* silicon (100)-(2×1) with a single hydrogen on each dimer atom, etch step (*Si)2(*SiH)Si(OH) + H2O(g) + NH3(g) → (*Si)2Si(OH)2 + *SiH2 + NH3(g) (H2O breaking the Si-Si dimer bond, with NH3 as the proton's relay), 1.18 nm² cell: RPBE//r2SCAN+rVV10 (remark: r2SCAN+rVV10 missed its lab check on barriers; a higher saddle may lie on the way; a lower path may exist; the saddle covers only part of the step) activation energy Ea, referenced to the adsorbed state 1.35 eV, energy of the TS referenced to the separated reactants 0.91 eV, barrier for the reverse step, starting from the adsorbed products 1.58 eV
* CH3C(CH)CH3(ads) → CH3C(CH)CH2(ads) + H(ads) on hexagonal MoSi2(10-11) (Si termination): harmonic transition-state theory on rev-vdW-DF2 (remark: this method missed its lab check on barriers; the barrier may be too low, as DFT didn't follow the whole path) log₁₀ of the forward rate constant kf (s⁻¹) at 200 °C 3.0, log₁₀ of the forward rate constant kf (s⁻¹) at 300 °C 4.7, log₁₀ of the forward rate constant kf (s⁻¹) at 400 °C 6.0, log10 of the reverse rate coefficient in s⁻¹ per surface site at 300 °C, for unit coverages of the reacting species 1.6
* I2 adsorbed on Si-terminated TaSi2(10-12): detailed balance with unit sticking on RPBE//rev-vdW-DF2 (remark: the same calculation in rev-vdW-DF2 missed its lab check on binding energies) lg(k_des/s⁻¹) at T = 200 °C 12.8, lg(k_des/s⁻¹) at T = 300 °C 13.2, lg(k_des/s⁻¹) at T = 400 °C 13.4
* perovskite NdAlO3, stress-free, space group R-3c, pseudocubic axes a ≤ b ≤ c: PBEsol on r2SCAN+rVV10 geometries (remark: not checked against measurements; functionals give different space groups) mean Z*aa(O) -2.39 e, average Born effective charge of O along the b axis -2.39 e, Born effective charge along c averaged over all O ions -2.39 e